CsCuRhF6 (space group Imma, #74) / HSE06 / calculated band gap 3.26 eV
Ca2NiCu3Sn4 (space group P-4m2, #115) / r²SCAN / calculated band gap 0.00 eV
KCeP4O12 (space group P21, #4) / r2SCAN+U / calculated band gap 2.09 eV
EuSc3S6 (space group P21/m, #11) / HSE06 / calculated band gap 0.06 eV
CsBaNiCl6 (space group I-4m2, #119) / HSE06 / calculated band gap 0.63 eV
CsCdAlF6 (space group Imma) / HSE06 / calculated band gap 6.82 eV
CaIn2Te4 (space group I4/m) / HSE06 / calculated band gap 1.66 eV
Cs4RuO5 (space group C2) / HSE06 / calculated band gap 2.54 eV
Mg2GeS4 (space group Pnma, #62) / HSE06 / calculated band gap 3.49 eV
ZrSnSi2O7 (space group C2, #5) / HSE06 / calculated band gap 4.22 eV
Ba2Al2O5 (space group Imma, #74) / GW (G0W0 from r2SCAN) / calculated band gap 4.84 eV
C20H18N2O8 (space group P-1, #2) / HSE06 / calculated band gap 3.35 eV
TlInGeF6 (space group P3m1, #156) / HSE06 / calculated band gap 4.65 eV
Al4SiO8 (space group C2/m, #12) / HSE06 / calculated band gap 6.63 eV; vs expt.: Al4SiO8 (mullite, Pbam): band gap = 7.7 eV (single crystal, 2:1-mullite)
sodium octafluoroprotactinate(V) (space group Pm-3m, #221) / r²SCAN / calculated band gap 4.93 eV
Na2PdIBr6 (space group P1, #1) / HSE06 / calculated band gap 1.31 eV